SrIr4B4 (space group P42/n) by r2SCAN → ω_log (r2SCAN) 19.0 meV, r2SCAN London penetration depth λL in the clean limit 86 nm, ξ_clean (r²SCAN) 63 nm, relative spread of the superconducting gap Δk across the Fermi surface in r2SCAN 38 %, twice the first moment of the Eliashberg function α²F(ω) in r2SCAN 671 meV²
Cl3Y (space group C2/m) by diffusion Monte Carlo on cohesion (with LDA's fixed nodes) → DMC cohesive energy 4.75 eV/atom [measured: cohesive energy 4.64 eV per atom (heats of formation)]
Li6Si2O7 (space group P-421m) by r2SCAN → shear modulus μ 61 GPa, Young modulus 148 GPa
InSTe (space group P21/c) by evGW0 from r2SCAN → minimum vertical QP gap in eigenvalue-only self-consistent GW with fixed W (evGW0) 1.30 eV
Au2ZnGa2 (space group P-3m1) by r2SCAN → volume per atom 17.8 Å³ per atom
thortveitite-type As2Ca2O7 by r2SCAN → magnetic moment 0.00 μB per atom
CaMgNi4 (space group F-43m) by r2SCAN → calculated band gap Eg 0.00 eV
AlCo4Fe3 (space group P4/mmm) by r2SCAN → calculated density 7.81 g cm⁻³, energy above the lowest-energy combination of other phases -2 meV atom⁻¹, E_coh per atom 4.87 eV/atom, density of states at the Fermi level 0.18 per eV per atom
Al2As3Ga (space group Cc) by AMSET (on r2SCAN's bands) → electron mobility in the cell 387.9 cm2/V·s, hole mobility (μh) of the cell's absorber 196.0 cm2/V·s
perovskite BaO3Sn by r2SCAN → calculated density 7.16 g cm⁻³, E_coh per atom 5.23 eV/atom [measured: density 7.24 g/cm³]
MgCd3S4 (space group P-43m) by r2SCAN+rVV10 → volume per atom 24.4 Å³ per atom
YAl3O6 (space group C2/c) by r2SCAN → volume per atom 10.7 Å³ per atom
MnO11P3Sr2 (space group P21/c) by r2SCAN+U → shear modulus μ 42 GPa, Young modulus 104 GPa
(210) CaSnSr surface (space group Pnma) by r2SCAN → surface energy γ 0.72 J/m²
Cs3H7Mg2 (space group P21/m) by r2SCAN → volume per atom 18.9 Å³ per atom
(010) CaCl3H4N surface (space group Pmc21) by r2SCAN → ionization energy 7.53 eV